DFT results

La2RuAlO6 (space group P4/mmm) by DFT (PBEsol) -> lattice constant a 3.853 Å, lattice constant c 7.693 Å, density 7.298 g/cm³, mean distance to the nearest neighbour 2.057 Å, shortest distance from Ru to its first shell of neighbours 1.926 Å, longest distance from Ru to its first shell of neighbours 2.005 Å